{"compound": "Ca2ErGa3", "space_group": "Cmcm", "method": "r2SCAN, quasi-harmonic to first order", "mean linear thermal expansion at 300 K by r2SCAN [10⁻⁶/K]": 15.4, "mean linear thermal expansion from 300 to 1000 K by r2SCAN [10⁻⁶/K]": 16.1, "mean Grüneisen parameter at 300 K by r2SCAN": 1.35, "thermal pressure coefficient at 300 K by r2SCAN [MPa/K]": 2.20}
{"compound": "Sr2AgAu", "space_group": "Amm2", "method": "PBEsol with the coupling to phonons", "Sommerfeld coefficient γ [mJ/(mol K²)]": 7.21}
{"compound": "Sn3OS2", "space_group": "Cmcm", "method": "HSE06", "theoretical least direct gap [eV]": 1.21}
{"compound": "TiNb2B2", "space_group": "P4/mbm", "method": "r2SCAN", "volume [Å³/atom]": 12.3}
{"compound": "RuBr2F", "space_group": "Immm", "method": "optB86b-vdW", "energy of formation [eV/atom]": -0.69}
{"compound": "B1 lithium hydride", "method": "HSE06", "theoretical least direct gap [eV]": 3.99}
{"compound": "CsSrN3Cl2", "space_group": "Pm", "method": "a learned potential, which relaxed it where DFT didn't", "volume, as a learned potential alone relaxes it [Å³ per atom]": 28.26, "formation energy, as a learned potential alone relaxes it [eV per atom]": -1.245, "energy above rivals, as a learned potential alone relaxes it [meV per atom]": 146}
{"compound": "PtSi2As2", "space_group": "Pmmn", "method": "r2SCAN", "electronic permittivity": 13.00, "lowest optical vibration at Γ [cm⁻¹]": 34, "highest vibration at Γ, with the longitudinal shift [cm⁻¹]": 485}